First-principles data

TiC/o-HfO₂/TiC stack in short circuit ((001)-oriented Pca2_1 film, C-terminated (111) electrodes), 8 cation planes thick, rock-salt TiC strained to fit the film, single domain, polarization counted from cubic fluorite, planes counted from the interface that the polarization points away from
functional: r2SCAN+rVV10
remark: not checked against measurements; an electrode reconstructed; an interface reacted
layer-resolved density of states at EF for cation layer 1: 0.080 per eV per cation
layer-resolved density of states at EF for cation layer 2: 0.0048 per eV per cation
layer-resolved density of states at EF for cation layer 3: 0.00030 per eV per cation
layer-resolved density of states at EF for cation layer 4: 2.1e-05 per eV per cation
layer-resolved density of states at EF for cation layer 5: 2.6e-05 per eV per cation
layer-resolved density of states at EF for cation layer 6: 0.00034 per eV per cation

hexagonal boron nitride, B_N-Si_B associate, at the measured lattice, charge 0, spin 1/2, about Cs symmetry, nucleus: N with 3 B at 1.45 to 1.46 Å, 3.18 Å from the atom with the most spin
functional: r2SCAN on HSE06 geometries
remark: in a test radical the isotropic part was over 25% off the all-electron value
a_iso(¹⁴N): 3.03 MHz
¹⁴N anisotropic hyperfine constant b (A∥ = a + 2b): 0.96 MHz

HfO₂(-111) (monoclinic, hydroxylated, 2.3 terminal OH + 2.3 bridging OH + 2.3 H₂O per nm²), surface O atom (bonded to 2 H and Hf; donating an H bond to O; 0.2 Å below the adsorbate-free surface's top heavy atom) beside intact adsorbed HfCl4, 0.76 nm⁻² coverage
functional: r2SCAN ΔSCF on r2SCAN+rVV10 geometries
remark: its lab check passed, but had no case like this; a bond of the surface opens
EB(O 1s) (adsorbate-free surface E_vac = 0, calibrated to one experimental line): 538.77 eV
binding energy offset of the oxygen 1s photoemission peak from the substrate's own peak: 4.03 eV
O 1s initial-state shift vs. the substrate line: 2.13 eV
screening component of the substrate-referenced oxygen 1s binding-energy shift: 1.90 eV

β-Si₃N₄(0001) (NH₂: 6.0 nm⁻², NH: 6.0 nm⁻²), band of the Si-N stretch of NH2 bonded to Si (mixed with the motion of the slab's own bonds; 7 modes per cell) at the reacting site before the step N-H* + MoCl5 → N-MoCl4* + HCl, computational cell 1.5 nm² in area
functional: rev-vdW-DF2
remark: such values missed their lab check in r2SCAN+rVV10
mean harmonic wavenumber weighted by IR intensity: 809 cm-1

RuAl(110)-supported Ti_4 cluster (bare support), most stable cluster geometry obtained, surface reaction not included
functional: PBEsol
remark: the same calculation in r2SCAN+rVV10 missed its lab check
binding energy per atom relative to isolated adatoms (positive = bound): -0.34 eV
detachment energy of one atom to an isolated adatom: -0.68 eV
E_f/atom, referenced to the bulk metal: -0.41 eV
E_bind per atom, free-atom reference (positive = stable): 6.23 eV
E_frag (2 + 2 atoms, fragments adsorbed): -0.91 eV

theta-Al2O3 (C2/m), Mg on Al's site next to a vacancy of O, charge 0, spin 1/2, on the O site with 3 Al at a mean 1.83 Å and the Al site with 6 O at a mean 1.93 Å, about C1 symmetry, nucleus: Al with 3 O at 1.74 to 1.78 Å, with the most spin
functional: DD-PBE0 on HSE06 geometries
remark: this charge is never the stable one
²⁷Al CQ: 8.53 MHz
net spin within the atom's Voronoi cell: 0.460 electrons

amorphous multicomponent oxide with In, Ga and Zn cations in a mole ratio of 10:1:1, In atom (bonded to 5 O; 2.76 Å from the defect) at interstitial H (charge -1; as H on metal; nearest metals In at 1.8 Å, In at 2.8 Å, Zn at 2.9 Å, Ga at 3.2 Å and In at 3.2 Å)
functional: r²SCAN
remark: not checked against measurements; a learned potential made the glass; usually not the lowest form at this charge; includes a lasting rearrangement of the glass; without the cell's charged background, about 0.2 eV higher per unit of positive charge; with the core hole its sign may differ
In 1s XPS binding energy shift (initial-state approximation) referenced to the mean of all In sites in the defect-free film: 0.10 eV
initial-state In 1s core-level binding energy shift relative to the same atom in the defect-free structure: 0.36 eV

the reaction Ru(CH2CHCH2)2(cod)* + O* → Ru(CH2CHCH2)(cod)* + CH2CHCH2O* on Ru(0001) precovered with 7.5 O per nm², 1.59 nm² cell, cod: 1,5-cyclooctadiene
functional: r2SCAN+rVV10//rev-vdW-DF2
remark: the same calculation in rev-vdW-DF2 missed its lab check on clean surfaces' barriers; the barrier may be too high, as the path starts above the reactants' lowest state; only an estimate, as no saddle converged
activation energy Ea (reference: reactants adsorbed separately): 1.82 eV

amorphous Ta2O5 with 4.7 OH per nm², etch step HCl(g) → Cl (held as an anion, near the surface but with no covalent bond to it) + H (on 1 O) (HCl splitting its H-Cl bond, starting over Ta and O), 1.27 nm² cell
functional: r2SCAN+rVV10
remark: not checked against measurements; no saddle was found; one patch of a glass that a learned potential made; the barrier from the intact adsorbed state is unknown; the surface is metastable, as it has a lower form
ΔE‡ relative to the initial state of the path: 0.00 eV

wurtzite Al0.75Sc0.25N with Zn on 4.17% of the cation sites and Si on 4.17% of the cation sites, stress-free, one quasi-random Al32Sc12Si2Zn2N48 cell, lowest unconstrained path found for polarization reversal in 48 formula units
functional: HSE06 on r2SCAN+rVV10 geometries
remark: not checked against measurements
ferroelectric switching barrier: 74.0 meV per formula unit

LiF(100), ligand transfer F* + HI → I* + HF, which hands I to a top Li atom (originally bonded to 5 F), periodic surface cell, 1.18 nm² in area
functional: r2SCAN+rVV10
remark: not checked against measurements
E_ads before reaction (negative = bound): -0.26 eV

Zn-doped polar orthorhombic ZrO₂ (Pca2₁) with Zn on 3.12% of cation sites and charge-compensating vacancies on 1.56% of O sites, +2% biaxial strain relative to the polar phase's (001) plane, lowest-energy orientation for this phase, one Zr₃₁ZnO₆₃ SQS cell
functional: r2SCAN+rVV10
Zn effective coordination number: 4.9
average length of bonds to Zn: 2.082 angstrom
Zr effective coordination number: 6.5
average length of bonds to Zr: 2.149 angstrom
O effective coordination number: 3.3
average length of bonds to O: 2.147 angstrom